Calculated properties

ωB97M-V/SMD//B3LYP-D4 predicts that the aqueous cleavage of the Si-As bond of Si(OH)3-AsH2 (a cluster model of arsenic-doped silicon) by HF2⁻ (with 3 extra explicit water molecules and 1 M etchant, via an associative route) (remark: this method missed its lab check; the change with temperature is unreliable) has a free energy of activation ΔG_act (80 °C, max. rise from reactants or any prior minimum) of 67.4 kJ/mol and a base-10 logarithm of the per-bond Eyring rate in s⁻¹ at 80 °C and an etchant concentration of 1 mol L⁻¹ of 2.9.
ωB97M-V//ωB97X-D3(BJ) predicts that formation of the Cl⁺ fragment ion from gaseous SnCl3(NCO)⁺ by neutral loss of SnCl2(NCO) (remark: not checked against measurements) has a 0 K dissociation energy of 5.77 eV.